DD-RSH-CAM with spin-orbit coupling gives RuIn3 (space group P42/mnm) a calculated excess of the least direct gap over the band gap by DD-RSH-CAM of 0.54 eV.